Compound & Symmetry & Theory & Lowest optical phonon at the zone centre (negative if imaginary) [cm⁻¹] \\
\hline
CdFe$_3$N$_4$ & Pc & MACE-MPA-0 (machine-learned potential) & 61.64 \\
La$_2$P$_3$Pd$_4$ & I-4m2 & MACE-MPA-0 (machine-learned potential) & 56.83 \\